1. InAlTe3 (Cc): HSE06 with spin-orbit coupling where it matters, over all directions me* 0.31 m₀
2. low-cristobalite GaPO4: HSE06 with spin-orbit coupling where it matters, over all directions me* 0.53 m₀
3. Ba3Ga4O9 (P-1): HSE06 with spin-orbit coupling where it matters, over all directions me* 0.39 m₀
4. orthorhombic Ba2SiO4: HSE06 with spin-orbit coupling where it matters, over all directions me* 0.73 m₀